First-principles data

[RPBE//rev-vdW-DF2] dissociation of adsorbed CH3Cl into adsorbed CH3 and Cl on Rh(100) (remark: not checked against measurements): energy change of the surface reaction, each species adsorbed on its own = -1.10 eV
[rev-vdW-DF2] SiH3 coadsorbed with a pre-existing C6H6 adlayer (1.7 per nm²) on Si-terminated C54-TiSi2(111), 1.82 nm² cell: total net Bader charge summed over the adsorbate atoms = -0.19 e, work function shift upon adsorption = -0.02 eV, ω_max of the adsorbate (harmonic) = 2132 cm-1
[rev-vdW-DF2] surface step MeCp* → cyclo[C(CH2)CHCHCHCH]* + H* on Ir(100) (remark: this method missed its lab check): activation energy from the adsorbed reactant = 0.55 eV
[RPBE//rev-vdW-DF2] adsorbed CH3CH2I → adsorbed CH3CHI + adsorbed H on Ru(0001) bearing 1.9 adsorbed chd per nm², 1.59 nm² cell, chd: 1,3-cyclohexadiene (remark: any barrier to entering the layer is left out; only an estimate, as no saddle converged; further bonds break past the saddle; the top lies below the separated reactants or products): saddle-point energy with respect to the gaseous reactant = 0.75 eV